DFT results

r2SCAN+SOC gives antiperovskite Sc3InN a density of states within about 0.2 eV of the Fermi energy of 0.475 states/eV per atom. DFT-r2SCAN gives InCu2Bi (space group Pmmn) a density of states within about 0.2 eV of the Fermi energy of 0.315 states/eV per atom, a shear modulus (VRH average) of 29.54 GPa, an E_Hill of 78.92 GPa, a Poisson's ratio ν_H in the Hill approximation of 0.336, a polycrystalline longitudinal sound velocity of 3.559 km/s and a shear sound speed (polycrystalline) of 1.769 km/s. LAK predicts that Zr4WCr (space group P4/mmm) has a density of states within about 0.2 eV of the Fermi energy of 1.062 states/eV per atom, a spin polarization near E_F of 14.33 % and a maximum local spin moment of 3.377 μB. MS-B86bl gives LaRu2SiAs (space group I4mm) a density of states within about 0.2 eV of the Fermi energy of 0.427 states/eV per atom. vdW-DF-C09 gives NbMoSi4 (space group C2/m) a density of states within about 0.2 eV of the Fermi energy of 0.284 states/eV per atom. DFT (LDA) gives TlTeS (space group Cmcm) (under an applied pressure of 4.5 GPa) (remark: doubtful) a density of states within about 0.2 eV of the Fermi energy of 0.376 states/eV per atom. DFT-PBEsol gives MnPd2In (space group Fm-3m) a density of states within about 0.2 eV of the Fermi energy of 0.474 states/eV per atom, a Fermi velocity averaged over the Fermi surface of 7.042 10⁵ m/s, a spin polarization near E_F of -22.24 % and a maximum local spin moment of 3.867 μB. Experiment gives it an ordered moment of 4.3 μB (cubic, for Mn, 4.2 K). DFT-r2SCAN gives LaNi3Ag2 (space group Cmmm) a density of states within about 0.2 eV of the Fermi energy of 0.597 states/eV per atom, an unscreened plasma energy averaged over polarisation directions of 3.512 eV and a product of resistivity and electron mean free path, averaged over directions of 15.32 10⁻¹⁶ Ω m². r2SCAN+D3(BJ)-ATM gives Ag2Rh5 (space group I4/mmm) a density of states within about 0.2 eV of the Fermi energy of 1.106 states/eV per atom. HSE12 gives Pd5SiP (space group P4/mmm) a density of states within about 0.2 eV of the Fermi energy of 0.315 states/eV per atom. DFT-r2SCAN predicts that ordered Au2Sn0.5Si0.5Bi2 (space group Pm) (under biaxial strain of +1.5% in the (001) plane) has a density of states within about 0.2 eV of the Fermi energy of 0.355 states/eV per atom and a mean in-plane stress σ_∥ (positive = tensile) of 0.683 GPa. DFT-HSE06 predicts that SrMgZn2Al2 (space group P-3m1) has a density of states within about 0.2 eV of the Fermi energy of 0.347 states/eV per atom. DFT-HSE06 gives ZrRuAuZn (space group I-4m2) a density of states within about 0.2 eV of the Fermi energy of 0.298 states/eV per atom and a Fermi velocity averaged over the Fermi surface of 7.526 10⁵ m/s. DFT-HSE06 gives NbTi2MoB4 (space group Amm2) a density of states within about 0.2 eV of the Fermi energy of 0.241 states/eV per atom. DFT-PBEsol gives ordered In0.75Al0.25P0.25Sb0.75 (space group P3m1) a density of states within about 0.2 eV of the Fermi energy of 0.063 states/eV per atom, a shear modulus (VRH average) of 21.43 GPa, an E_Hill of 56.02 GPa, a C11 of 76.03 GPa, a C12 of 36.62 GPa and a C13 of 28.22 GPa. LDA (VWN) predicts that Hf2TiN (space group Cmmm) has a density of states within about 0.2 eV of the Fermi energy of 0.648 states/eV per atom and a Fermi velocity averaged over the Fermi surface of 3.003 10⁵ m/s. DFT-r2SCAN predicts that SrCd2O3 (space group Cmmm) (on the lattice of SrCu2O3) has a density of states within about 0.2 eV of the Fermi energy of 0.191 states/eV per atom. AM05 gives Hf2Ti3Mn (space group R-3m) a density of states within about 0.2 eV of the Fermi energy of 1.330 states/eV per atom. DFT (LDA) predicts that LuWF6 (space group Fm-3m) has a density of states within about 0.2 eV of the Fermi energy of 1.560 states/eV per atom. DFT-HSE06 gives NiCuAs (space group F-43m) a density of states within about 0.2 eV of the Fermi energy of 0.398 states/eV per atom and a Fermi velocity averaged over the Fermi surface of 9.414 10⁵ m/s. DFT-HSE06 predicts that ordered Zr0.5Ti0.5PdSi2 (space group P4mm) has a density of states within about 0.2 eV of the Fermi energy of 0.387 states/eV per atom. HISS gives VMo3Ru4 (space group P-6m2) a density of states within about 0.2 eV of the Fermi energy of 0.649 states/eV per atom, a spin polarization near E_F of 4.20 % and a maximum local spin moment of 2.110 μB. vdW-DF3-opt2 predicts that TiZn2 (space group P-3m1) (keeping the ScZn2 lattice) has a density of states within about 0.2 eV of the Fermi energy of 0.701 states/eV per atom. DFT-HSE06 gives TaPdCu4 (space group F-43m) a density of states within about 0.2 eV of the Fermi energy of 0.422 states/eV per atom. DFT-r2SCAN gives ZrAg2In (space group F-43m) a density of states within about 0.2 eV of the Fermi energy of 0.468 states/eV per atom, a Fermi velocity averaged over the Fermi surface of 4.807 10⁵ m/s, an unscreened plasma energy averaged over polarisation directions of 4.340 eV and a product of resistivity and electron mean free path, averaged over directions of 14.61 10⁻¹⁶ Ω m². DFT-PBEsol predicts that ordered Sn0.5Ge2.5Nb2 (space group R3m) has a density of states within about 0.2 eV of the Fermi energy of 0.821 states/eV per atom. HISS gives MgY2Ag (space group P4/mmm) a density of states within about 0.2 eV of the Fermi energy of 0.628 states/eV per atom and a Fermi velocity averaged over the Fermi surface of 4.520 10⁵ m/s. DFT-r2SCAN gives TiIrCu (space group Cmcm) (under an applied pressure of 5 GPa) a density of states within about 0.2 eV of the Fermi energy of 0.331 states/eV per atom. AM05 gives Sc2ZnAl3 (space group R-3m) (+0.75% biaxial strain in the (0001) plane) a density of states within about 0.2 eV of the Fermi energy of 0.729 states/eV per atom, a strain energy per atom of 1.240 meV/atom and a mean in-plane stress σ_∥ (positive = tensile) of 1.585 GPa. WC gives YMoGe (space group P4/nmm) (on the lattice of YTaGe) a density of states within about 0.2 eV of the Fermi energy of 0.975 states/eV per atom, a spin polarization near E_F of -11.24 % and a maximum local spin moment of 0.038 μB. DFT-r2SCAN predicts that Ba2CuZnSn2 (space group P-6m2) has a density of states within about 0.2 eV of the Fermi energy of 0.481 states/eV per atom, an unscreened plasma energy averaged over polarisation directions of 3.032 eV, a free-carrier plasma energy in the ab plane of 3.707 eV, a product of resistivity and electron mean free path, averaged over directions of 36.11 10⁻¹⁶ Ω m² and a basal-plane resistivity scaling figure of merit (ρ_0λ) of 24.20 10⁻¹⁶ Ω m². mBEEF gives HfAu3S4 (space group P-43m) a density of states within about 0.2 eV of the Fermi energy of 0.862 states/eV per atom.